DFT results

PET-OMAD-S (machine-learned potential) run on YZrF6 in No. 225, +1% strain applied along the [110] axis finished: volume = 19.5 Å³/atom
AM05 run on CsMgAgS2 in No. 67 finished: formation energy = -1.06 eV/atom
PBEsol run on ω-Nb in No. 191 (remark: without LO-TO splitting) finished: highest zone-center phonon frequency = 201 cm-1
rigid-ion Morse (force field) run on Ca2SnO4 in Pbam finished: lowest optical phonon at the zone centre (negative if imaginary) = 93.34 cm⁻¹
HSE06 run on Ti2ZnGe3 in No. 38, -1% (100) biaxial strain finished: density of states within about 0.2 eV of the Fermi level = 0.363 states/eV per atom, energy relative to the unstrained cell = 2.242 meV/atom, mean in-plane stress, positive in tension = -2.343 GPa
Hartree-Fock run on HgZn4Se2Te3 in No. 160, under uniaxial strain of +2.4% in the [11-20] direction, other dimensions fixed finished: calculated band gap = 6.05 eV
PBEsol run on TaCo2In in No. 225, using the TaRu2In cell parameters finished: lowest optical phonon at the zone centre (negative if imaginary) = 119.7 cm⁻¹
r2SCAN+SOC run on SrAgPdGe2 in I-4m2 finished: formation energy = -0.52 eV/atom
LDA run on In2GaSb3 in No. 36 (remark: doubtful: it includes the strain energy of another functional's geometry) finished: formation energy = -0.07 eV/atom
PBEsol run on L11-ordered AuCu finished: density of states within about 0.2 eV of the Fermi level = 0.308 states/eV per atom, mean Fermi velocity = 11.10 10⁵ m/s, Drude plasma energy (mean over directions) = 8.543 eV, Drude plasma energy (in the basal plane) = 8.595 eV, Drude plasma energy (along c) = 8.436 eV, resistivity times mean free path, ρλ (mean over directions) = 7.776 10⁻¹⁶ Ω m²
LDA run on Ti6N in No. 162 finished: calculated band gap = 0.00 eV
mBEEF run on La2ScAg3 in No. 123, using the Ca2ScAg3 cell parameters finished: density of states within about 0.2 eV of the Fermi level = 0.776 states/eV per atom
LDA run on Ba2AgCuAl6 in No. 166 finished: density of states within about 0.2 eV of the Fermi level = 0.353 states/eV per atom
r2SCAN+D3(BJ) run on Y2S2BrI in No. 25, using the Sc2S2BrI cell parameters finished: lowest optical phonon at the zone centre (negative if imaginary) = 36.43 cm⁻¹
PBEsol run on Mg6SnS8 in No. 225 (remark: without LO-TO splitting) finished: highest zone-center phonon frequency = 359 cm-1
r2SCAN run on CrB-type YSi, +1.5% (100) biaxial strain finished: volume = 22.2 Å³/atom
PBEsol+D3 run on Na2PbSnCl6 in No. 146 finished: hole mass (harmonic mean over directions) = 2.485 m_e, shear modulus (Hill average) = 5.35 GPa, Young's modulus (Hill average) = 14.81 GPa, elastic constant C11 = 35.86 GPa, elastic constant C12 = 24.82 GPa
HSE06 run on ordered Mg0.5Zn0.5Se in No. 156, -1% strain applied along the [0001] axis finished: calculated smallest direct gap = 2.776 eV
MS1 run on InGaAl4N4P2 in Cm (remark: doubtful: it includes the strain energy of another functional's geometry) finished: energy of mixing from InAl2N2P and GaAl2N2P in the P3m1 structure = -1.323 meV/atom
PET-OMAD-S (machine-learned potential) run on Ti2Cu3Ag in No. 187 finished: bulk modulus = 135 GPa
PBE0 run on ordered Ba0.8Ca0.2Te in No. 139, +1.6% (110) biaxial strain (remark: without LO-TO splitting) finished: highest zone-center phonon frequency = 155 cm-1
MACE-MPA-0 (machine-learned potential) run on 8H-ZnS, -3.6% (10-10) biaxial strain finished: energy relative to the unstrained cell = 20.76 meV/atom, mean in-plane stress, positive in tension = -4.668 GPa
r2SCAN run on ZrSn3S6Se2 in No. 12 finished: formation energy = -0.75 eV/atom
PBEsol run on Sc2SbSe in R3m finished: lowest optical phonon at the zone centre (negative if imaginary) = 122.4 cm⁻¹, resistivity from phonons at 300 K (in the basal plane) = 52.26 μΩ cm, resistivity from phonons at 300 K (along c) = 142.9 μΩ cm, electron-phonon coupling constant λ = 0.498, electrons' mean free path at 300 K = 3.280 nm